Computed values

Y-V co-doped Pbcn HfO2 (9.38 cat.% Y, 9.38 cat.% V), fully relaxed Hf26Y3V3O64 supercell, one special quasi-random structure; r²SCAN+rVV10; effective coordination number of O 2.7; mean bond length of O 2.041 Å
antipolar orthorhombic (Pbca) ZrO2 with Sc on 12.5% of the cation sites and W on 6.25% of the cation sites, stress-free, one quasi-random Zr26Sc4W2O64 cell; r²SCAN+rVV10; effective coordination number of O 3.3; mean bond length of O 2.125 Å